Computed values

low-density non-crystalline InGaZnO4 (mass density 4.75 g/cm³), O atom (bonded to 2 In, 1 Ga and 1 Zn at 1.85 to 2.37 Å), melt-quench model no. 5, without defects by HSE06 on r2SCAN geometries (remark: such values missed their lab check; a learned potential made the glass) → oxygen-17 quadrupolar coupling C_Q -2.34 MHz